Simulation summary

With DFT-PBEsol, we obtain for As₂CaCu₂ (space group P3̄m1, No. 164) (cell parameters taken from CaMn₂As₂) a density of states within about 0.2 eV of the Fermi level of 0.559 states/eV per atom.

With TASK, we obtain for GeMg₂N₄Sn (space group Pc, No. 7) an electron effective mass of 0.27 electron masses.